Crystal & Space group & Method & Remark & RPA formation energy [eV per atom] \\
\hline
AlCo$_2$Si$_2$ & P$\bar{3}$m1 & the RPA on formation and cohesion (on PBEsol's orbitals) & from ferromagnetic hcp Co & -0.42 \\